Calculated properties

V_P + F near the Al2O3/InP(001) interface with In termination, 2.0 Å into the InP from interface 1, the upper cation-terminated (001) face of InP against Al2O3 / TASK (remark: one site in one model; shallow levels aren't counted; includes a wider rearrangement of the stack; its depth differs with its charge) / q(EF = E_VBM), InP 2 e / charge state with the lowest formation energy for EF at the CBM of InP -2 e